Calculated properties

pristine iridium (111) substrate, surface Ir atom (bonded to 9 Ir, and to C of the adsorbate; level with the adsorbate-free surface's top heavy atom) beside the adsorbed product of the step C5H5* → C5H4* + H* (earlier: Cp is adsorbed alone), at a coverage of 0.98/nm²; RPBE ΔSCF on r2SCAN+rVV10 geometries (remark: its lab check passed, but had no case like this; the product may have lower forms); Ir 4f7/2 binding energy (referenced to the Fermi level, calibrated to one measured line) 60.63 eV; Ir 4f7/2 core-level shift with respect to the substrate line -0.18 eV